Calculated properties

formula  system  functional  remark  log10 of the ratio of the uptake rate on H-terminated Si to that on SiO2 at 350 °C
H-terminated Si(100)-(2×1) (one H per dimer atom) vs. a-SiO2 (4.1 OH/nm²)  initial uptake of bis(cyclopentadienyl)dihydridomolybdenum with no inhibitor, precursor partial pressure 10 Pa  transition-state theory on HSE06-D3(BJ)//r2SCAN+rVV10 (no better than guessing on published processes)  r2SCAN+rVV10 missed its lab check on sticking probabilities; first steps on ideal surfaces, not a film's selectivity; one patch of a glass that a learned potential made; the slab has a lower form; this approach missed its lab check on selectivity; uptake on H-terminated Si is rough; uptake on SiO2 may be too high  -4.7